Calculations on Ir3AlB [R-3m] with MACE-MPA-0 (machine-learned potential) yield a minimum optical phonon frequency ω_min at the Γ point (imaginary modes negative) of 26.32 cm^-1.